Computed values

Calculations on *MoO2Cl2 → *MoO2Cl + *Cl on Mo(321) predosed with silicon to 5.4 atoms nm⁻² (supercell area of 1.11 nm²) with r2SCAN+rVV10//rev-vdW-DF2 (remark: the same calculation in rev-vdW-DF2 missed its lab check on clean surfaces' barriers; the barrier may be too high, as the path starts above the reactants' lowest state) yield an apparent activation energy relative to the gas-phase reactant of -3.64 eV.